First-principles data

crystal, space group, case, method, remark, result
unmodified RuAl (110) surface, -, "ordered monolayer of the amine C6H7N (R-NH2 → RNH2*, R = phenyl), 3.99 molecules per nm², 2 per cell", rev-vdW-DF2, this kind of calculation missed its lab check; r2SCAN+rVV10's magnetism here may be an artefact; such changes were mostly too negative, change in work function on coating -1.93 eV
"short-circuited Rh/PbZr0.5Ti0.5O3/Rh heterostructure (tetragonal P4mm film, all layers (001)-oriented)", -, "16 cation planes thick, ending in (Zr,Ti)O2 below and PbO above, ordered alloy, fcc Rh strained to fit the film, single domain, polarized toward the top interface", TASK on r2SCAN+rVV10 geometries, not checked against measurements; the electrode is strained by up to 6.0%, out-of-plane electric field in the film (negative if it opposes the polarization) -1.1 MV/cm
As2Se3, C2/m, "I on Se's site, on the 4i site with 3 As neighbours at a mean 2.58 Å", HSE06, -, "distance from the I atom to its nearest neighbour, As (charge +1) 2.84 Å; displacement of the I atom from the lattice site (charge +1) 0.32 Å; distance from the I atom to its nearest neighbour, As (charge -1) 2.87 Å; displacement of the I atom from the lattice site (charge -1) 0.36 Å"
oxygen vacancy (V_O) in the vicinity of the HfO2/Ge(001) interface, -, "0.4 Å into the amorphous HfO2 from interface 1, the upper (001) face of Ge against HfO2, at a site bonded to 2 Ge + 1 Hf", HSE06, one site in one model; a metastable level; includes a wider rearrangement of the stack; this method missed its lab check; includes rebonding, vertical level above valence band of Ge (charge -2 to -1) 0.24 eV; relaxation energy after the vertical transition (charge -2 to -1) 0.33 eV; mass-weighted displacement ΔQ between the charge states (-1/-2) 10.6 amu^½ Å
"MoSi2N4 homobilayer, layers parallel, sliding from AbBcBbA BcCaCcB into AbBcBbA CaAbAaC stacking", -, "at +4% biaxial strain, sites lettered from the bottom, anions in capitals", r2SCAN+rVV10, not checked against measurements, lattice constant (fixed at the lone layer's with this strain) 3.007 Å; change in the electrostatic potential step (vacuum above minus below) -400.0 mV; switchable 2D polarization (half the magnitude of the change in the vertical dipole per area) 1.771 pC/m; interlayer binding energy 26.65 meV/Å²; sliding barrier 17.11 meV per unit cell; sliding barrier per area 2.185 meV/Å²
AlN, P63mc, "cleavage through a sheet of C on N sites in the (10-10) plane, wurtzite structure, 1.62 C per nm² or 1 per 4 primitive cells of the plane, neutral cell, cut between atomic planes 1.79 Å apart, with Al and N outermost on both sides", r2SCAN, -, "largest atomic magnetic moment (rigidly separated, far apart) 0.40 μB"
Cu (copper), Fm-3m, "substitutional Ag-P pair (both on Cu sites), 108-site supercell, 4.38 Å apart, on lattice sites 4.37 Å apart, sharing 2 host neighbours", r2SCAN, -, shortest P-Cu distance 2.50 Å; displacement of P off the lattice site 0.01 Å
α-cristobalite SiO2(101) with 4.9 single silanols per nm², -, "surface O atom (bonded to Si, and to Al of the adsorbate; 0.4 Å below the adsorbate-free surface's top heavy atom) beside the adsorbed product of the step O-AlEt2* → O-AlHEt* + CH2=CH2 (earlier: AlEt3 monomer binds at O-H and loses Et as C2H6), coverage 0.61 per nm²", HSE06 ΔSCF on r2SCAN+rVV10 geometries, "its lab check passed, but had no case like this; the product may have lower forms", "core-level O 1s binding energy (from the vacuum level of the adsorbate-free surface, calibrated to one measured line) 536.59 eV; core-level O 1s binding-energy shift (relative to the substrate's own line) -1.36 eV"
cubic diamond (carbon), -, "substitutional technetium impurity, charge 0, spin 1/2, about D2d symmetry, nucleus: C with 4 C at 1.53 to 1.55 Å, 4.38 Å from the atom with the most spin, mean of 4 alike", HSE06, -, isotropic ¹³C hyperfine coupling a 1.00 MHz; axial ¹³C hyperfine coupling b (A∥ = a + 2b) 0.23 MHz; net spin on the atom (in its Voronoi cell) 0.000 electrons
single Cu adatom on monolayer WS2 under 3% of biaxial tension, -, -, r2SCAN+rVV10, this method missed its lab check on barriers, hopping diffusion barrier in the easiest direction 0.287 eV
"breaking of the Cd-Te bond in a cluster model of CdTe, Cd(OH)(H2O)2-TeH, on reaction with OH⁻ in the aqueous phase", -, "3 further explicit waters, etchant at 1 mol/L, hydrolysis", PBE0-D3(BJ)/SMD//B3LYP-D4, "this method missed its lab check; the change with temperature is unreliable; the metal has fewer neighbors than in many solids, so may react far more easily than its film; the metal may hold too few waters; ωB97M-V's barriers on metals are below measured ones", "log10 of the Eyring rate per bond in s⁻¹ (80 °C, 1 mol/L of etchant) 4.3"
bixbyite In2O3, Ia-3, "C on O's site next to Ti on In's site, charge +2, spin 1/2, on the In site with 6 O at a mean 2.19 Å, about C1 symmetry, nucleus: In with 5 O at 2.16 to 2.20 Å and 1 C at 2.40 Å, 2.4 Å from the atom with the most spin", r2SCAN on HSE06 geometries, -, quadrupole coupling eQVzz/h of ¹¹⁵In 111 MHz; net spin on the atom (in its Voronoi cell) 0.041 electrons